Simulation summary

formula; space group; system; experimental value; theory; result
PdRuF₆; No. 148; +1% biaxial strain in the (0001) plane; -; PBEsol; "energy relative to the unstrained cell 0.353 meV/atom; mean in-plane stress, positive in tension 0.392 GPa"
MgCd₃At₈; No. 121; -; -; HSE06+D3; "density 6.252 g/cm³; mean distance to the nearest neighbour 2.868 Å; lattice constant a 6.337 Å; lattice constant c 27.00 Å; mean distance from Mg to its 4 nearest neighbours 2.833 Å; mean distance from Cd to its 4 nearest neighbours 2.895 Å"
Ba₂AuSb; No. 123; -; -; PET-OMat-S (machine-learned potential); elastic Debye temperature 144.1 K
Sc₂O₂ClBr; No. 99; -; -; PBEsol; "shear modulus (Hill average) 20.42 GPa; Young's modulus (Hill average) 50.65 GPa; elastic constant C11 169.3 GPa; elastic constant C12 43.65 GPa; elastic constant C13 7.31 GPa"
MnGaGe; P4/nmm; -; ordered moment = 1.66 μB (Cu2Sb type, for Mn, M(I) site); r2SCAN+SOC; "density of states within about 0.2 eV of the Fermi level 0.503 states/eV per atom; largest spin moment on one atom 3.284 μB; largest orbital moment on one atom, in size 0.014 μB"
Ta₂CuAl; No. 139; -; -; PBEsol; bulk modulus 179 GPa
Y3Ag4InO8; R-3m; -; -; HSE06; calculated band gap 3.17 eV
antimony selenide; No. 2; -; Sb2Se3 (orthorhombic, Pnma): band gap = 1.2 eV; HSE06+D3(BJ); calculated band gap 1.60 eV